Simulation summary

reaction Mo(N(CH3)2)4* + H* → Mo(N(CH3)2)3* + HN(CH3)2* on Mo(110) / r2SCAN+rVV10//rev-vdW-DF2 (remark: the same calculation in rev-vdW-DF2 missed its lab check) / activation energy relative to the separately adsorbed reactants: 1.47 eV
the reaction cyclo[C(CHC)CHCHCHCHCH]* + O* → cyclo[C(CHC)CHCCHCHCH]* + OH* on Ru(0001) / optB88-vdW//rev-vdW-DF2 (remark: the same calculation in rev-vdW-DF2 missed its lab check) / activation energy relative to the separately adsorbed reactants: 1.85 eV